Simulation summary

compound & system & method & effective coordination number of germanium & average bond distance of Ge to its bonded neighbors [Å] & effective coordination number of hafnium & average bond distance of Hf to its bonded neighbors [Å] & effective coordination number of zirconium & average bond distance of Zr to its bonded neighbors [Å] \\
\hline
germanium- and cerium-codoped Hf₀.₅Zr₀.₅O₂, space group Pbcn (No. 60), cation-site fractions 3.12% Ge and 3.12% Ce & zero external stress, random alloy modelled by one Hf₁₅Zr₁₅GeCeO₆₄ SQS & r2SCAN+rVV10 & 5.9 & 1.931 & 5.8 & 2.082 & 5.8 & 2.095 \\